Simulation summary

* RhH(CO)3 + Cl2 → RhHCl2(CO)3 (gas phase, oxidative addition): ωB97M-V//ωB97X-D3(BJ) (remark: spin-contaminated) Eckart tunneling correction factor for the highest transition state at 100 °C 16, Eckart tunneling correction factor for the highest transition state at 200 °C 4.3, Eckart tunneling correction factor for the highest transition state at 300 °C 2.5, Eckart tunneling correction factor for the highest transition state at 400 °C 1.9
* the aqueous oxidation of the Si-Si bond of SiHF-Si on an edge of a ten-atom cage cut from silicon and capped with H, as on a (100) face (a cluster model of silicon) by H2SO5, 3 further explicit waters, etchant at 1 mol/L, its parts already together, multistep oxidation: LC-ωPBE-D3(BJ)/SMD//B3LYP-D4 (remark: this method missed its lab check) largest free energy barrier at 25 °C measured from the reactants or any preceding minimum 105.6 kJ mol⁻¹, log10 of the Eyring rate constant per bond (s⁻¹) at 25 °C and 1 M preassociated etchant -5.7